compound & system & functional & remark & quadrupole coupling C_Q of ¹⁷O [MHz] \\
\hline
InGaZnO$_4$ in a low-density amorphous state at 5.24 g/cm³ & O atom (bonded to 2 In and 2 Zn; 3.74 Å from the defect) at an O vacancy holding two H (charge 0; as two H on metals; the missing O was bonded to 2 In and 2 Zn; nearest metals In at 1.9 Å, In at 2.2 Å, Zn at 2.3 Å, Zn at 2.3 Å and Ga at 3.4 Å) & HSE06 on r2SCAN geometries & such values missed their lab check; a learned potential made the glass & 2.09 \\